formula; symmetry; method; states at the Fermi level [per eV per atom]
Sc6HfS8; Fm-3m; r2SCAN; 0.48